First-principles data

Crystal  Symmetry  Functional  Remark  E_mix (ref. BaAl2Te4 and BaGa2Te4, both P4/nbm) [meV/atom]
BaAlGaTe4  P-42m  r2SCAN+rVV10  doubtful: it includes the strain energy of another functional's geometry  1.412